Computed values

vdW-DF3-opt1 run on TaWAl6 in Cmmm (remark: doubtful: it includes the strain energy of another functional's geometry) finished: ΔH_mix relative to TaAl3 (I4/mmm) and WAl3 (I4/mmm) = -2.560 meV atom⁻¹